Simulation summary

H_i in a-InGaZnO₄, mean over 6 sites with 2 In + 1 Ga around the hydroxyl's O, Fermi level at the conduction band minimum, against ½H2 by hybrid DFT (HSE06) (remark: a learned potential made the glass; not checked against measurements) => energy of formation for charge state +1 -0.47 eV
Si-site Mn at the coincidence heterointerface of CoSi₂(111) (Si termination) with Si₃N₄(0001) (β phase), substituting on the most open Si site, one solute atom per 0.49 nm², matched at 4:1 surface cells, rotated by 0°, Si3N4 strained by -1.2% and -1.2% by DFT (r2SCAN) (remark: not checked against measurements; an idealized interface, with no sites tried inside the Si3N4) => energy of the segregated solute minus that of the solute on a substitutional site in bulk CoSi₂ -0.20 eV
polar orthorhombic (Pca21) HfO₂ with Ti on 6.25% of the cation sites, (111) film at -1% biaxial strain, one quasi-random Hf30Ti2O64 cell by r2SCAN+rVV10 (remark: not checked against measurements) => mean static dielectric constant at fixed strain 21.9, out-of-plane static dielectric constant at fixed strain 22.8, tr(ε_∞)/3 4.88, ε_aa(0) at fixed strain, a being the long axis 19.7, b-axis static k value at fixed strain 23.9, clamped static relative permittivity along the polar axis c 22.3
clean TiN(100) surface, bis(ethylbenzene)molybdenum adsorbed on a full inhibitor layer of ethanol (bound by EtOH → C2H5O* + ½ H2; 6.7 per nm²), less one molecule per cell,, 1.78 nm² cell by transition-state theory on optB88-vdW//r2SCAN+rVV10 (remark: not checked against measurements; with estimated vibrations) => Arrhenius activation energy of molecular desorption at 250 °C 0.97 eV, log10 k_des (k_des in s⁻¹) for desorption of the intact molecule at 150 °C 6.9, log10 k_des (k_des in s⁻¹) for desorption of the intact molecule at 250 °C 9.1, log10 k_des (k_des in s⁻¹) for desorption of the intact molecule at 350 °C 10.6